First-principles data

PBEsol gives NbSi7C3Ge5 (R3m) a near-Fermi-level density of states (DOS, window half-width ≈ 0.4 eV) of 0.275 states/eV per atom. PBEsol gives In5Te6 (C2/m) (-3% biaxial strain in the (010) plane) a near-Fermi-level density of states (DOS, window half-width ≈ 0.4 eV) of 0.287 states/eV per atom, a strain energy Es of 12.02 meV atom⁻¹ and an average in-plane normal stress (+ tensile, − compressive) of -2.306 GPa. LDA gives AgSnZnMnSe4 (C2) (spins parallel) a near-Fermi-level density of states (DOS, window half-width ≈ 0.4 eV) of 0.236 states/eV per atom, a near-EF spin polarization of -11.99 % and a largest on-site spin moment of 3.717 μB. r²SCAN predicts that Ni8AuInSn2 (P3m1) has a near-Fermi-level density of states (DOS, window half-width ≈ 0.4 eV) of 0.798 states/eV per atom.